{"formula": "Fe3PtPdNi3", "sg": "P4mm", "case": "Ag substituting for Pd, 1 in 4", "xc": "DFT (r2SCAN)", "unit cell dimension a [Å]": 3.661, "c lattice constant [Å]": 7.434, "average distance from the impurity site to the 12 nearest atoms [Å]": 2.633, "ΔV/V (per-atom volumes) [%]": 0.468}
{"formula": "Sr3SiCl2", "sg": "Immm", "case": "(010) surface, 13.2 Å film", "xc": "DFT (r2SCAN)", "surface energy per unit area [J m⁻²]": 0.23}
{"formula": "intermetallic RhCo8", "sg": "#139", "case": "neutral Rh-on-Co antisite defect (next to 11 Co and 1 Rh), 27-atom supercell", "xc": "DFT (PBEsol)", "density of states within about 0.4 eV of the Fermi energy [states/eV per atom]": 1.281, "spin polarization P close to the Fermi level [%]": -36.79, "largest single-site spin moment (m_max) [μB]": 1.724}
{"formula": "LaCo4B", "sg": "P6/mmm", "case": "Gd substituting for La (18-fold site), 1 in 6", "xc": "hybrid DFT (HSE06)", "remark": "doubtful: the cell isn't fully relaxed", "density of states within about 0.4 eV of the Fermi energy [states/eV per atom]": 0.348, "spin polarization P close to the Fermi level [%]": -7.19, "M_tot per cell [μB]": 45.09, "largest single-site spin moment (m_max) [μB]": 6.824}
{"formula": "intermetallic CoNi3Cu2", "sg": "#99", "xc": "EAM (force field)", "Hill shear modulus [GPa]": 75.23, "modulus of elasticity (Hill average) [GPa]": 194.8, "c11 [GPa]": 283.8, "c12 [GPa]": 62.52, "c13 [GPa]": 128.7, "c33 [GPa]": 214.4}
{"formula": "LiSr2RuO6 (lithium strontium ruthenium oxide)", "sg": "#87", "case": "(100)-oriented surface, 5.4 Å thick", "xc": "DFT (PBEsol)", "theoretical E_gap [eV]": 0.20}
{"formula": "NaCa3Bi2H (sodium calcium bismuth hydride)", "sg": "#71", "case": "(100)-oriented surface, 11.5 Å thick", "xc": "TM", "remark": "doubtful: it includes the strain energy of another functional's geometry", "surface energy per unit area [J m⁻²]": 0.97}
{"formula": "intermetallic Ir2Ni3Cu3Al8", "sg": "#99", "case": "Li replacing Cu (next to 8 Al, 1 Cu and 5 Ir), 1 of 6 replaced", "xc": "HISS", "density of states within about 0.4 eV of the Fermi energy [states/eV per atom]": 0.240}
{"formula": "intermetallic RhPt3Al4", "sg": "#146", "case": "neutral Al monovacancy (next to 6 Al, 6 Pt and 1 Rh), 32-atom supercell", "xc": "DFT (PBEsol)", "density of states within about 0.4 eV of the Fermi energy [states/eV per atom]": 0.425}
{"formula": "Zr4N5", "sg": "I4/m", "case": "(100) surface, 7.2 Å film", "xc": "DFT (PBEsol)", "vacuum work function [eV]": 2.27}
{"formula": "intermetallic La3Rh7Au2", "sg": "#12", "case": "neutral Au monovacancy, 36-atom supercell", "xc": "HISS", "density of states within about 0.4 eV of the Fermi energy [states/eV per atom]": 0.470}
{"formula": "SrRhCoSi2 (strontium rhodium cobalt silicide)", "sg": "#119", "case": "Ge replacing Si, 1 of 10 replaced", "xc": "DFT (PBEsol)", "substitutional energy [eV]": 0.31}
{"formula": "MgAg3In3", "case": "(0001) film, about 11 Å thick (on the ordered crystal's own axes), with Zn for the outermost In", "xc": "HSE12+SOC", "remark": "doubtful: this k-mesh is coarse for a metal", "vacuum work function [eV]": 4.19}
{"formula": "ecandrewsite (zinc metatitanate)", "case": "Ag replacing Ti, 1 of 8 replaced", "xc": "DFT (r2SCAN)", "unit cell dimension a [Å]": 5.094, "c lattice constant [Å]": 13.91, "average distance from the impurity site to the 6 nearest atoms [Å]": 2.097, "ΔV/V (per-atom volumes) [%]": 1.172}
{"formula": "intermetallic HoIn3", "sg": "#221", "xc": "LDA (VWN)", "net spin moment [μB/atom]": 0.86}
{"formula": "Y4IrTe3 (yttrium iridium telluride)", "sg": "#65", "case": "Sc replacing Y (next to 2 Ir and 4 Te), 1 of 16 replaced", "xc": "GAM", "density of states within about 0.4 eV of the Fermi energy [states/eV per atom]": 0.594}
{"formula": "BaMgAu", "sg": "P4/nmm", "case": "(101) surface, 4.0 Å film", "xc": "DFT (PBEsol)", "surface energy per unit area [J m⁻²]": 0.69}
{"formula": "A15 V3Pd", "sg": "Pm-3n", "case": "Ti substituting for Pd, 1 in 8", "xc": "DFT (PBEsol)", "density of states within about 0.4 eV of the Fermi energy [states/eV per atom]": 1.228}
{"formula": "BaRuP (barium ruthenium phosphide)", "sg": "#129", "xc": "hybrid DFT (HSE06)", "density of states within about 0.4 eV of the Fermi energy [states/eV per atom]": 0.440}
{"formula": "(11-20)-oriented intermetallic Sc2CuGa3 surface", "sg": "#156", "case": "8.4 Å thick", "xc": "DFT (r2SCAN)", "vacuum work function [eV]": 4.27}
{"formula": "Zr2PdGe2 (zirconium palladium germanide)", "sg": "#127", "xc": "DFT (PBEsol)", "remark": "without LO-TO splitting", "highest Γ-point phonon frequency [cm-1]": 278}
{"formula": "PtPbAsO6", "sg": "P312", "case": "neutral O interstitial, 27-atom cell", "xc": "hybrid DFT (HSE06)", "density of states within about 0.4 eV of the Fermi energy [states/eV per atom]": 0.143}
{"formula": "Ba2La4As3N2", "sg": "#139", "xc": "PET-MAD-S 1.6 (machine-learned potential)", "Hill shear modulus [GPa]": 24.63, "modulus of elasticity (Hill average) [GPa]": 65.34, "c11 [GPa]": 103.6, "c12 [GPa]": 71.82, "c13 [GPa]": 31.64, "c33 [GPa]": 96.30}
{"formula": "CaMgTi2O6 (calcium magnesium titanium oxide)", "sg": "#31", "xc": "MACE-MPA-0 (machine-learned potential)", "remark": "doubtful: the cell and its end members may not have kept one structure", "ΔH_mix relative to CaTiO3 (Pnma) and MgTiO3 (Pnma) [meV per atom]": 20.57}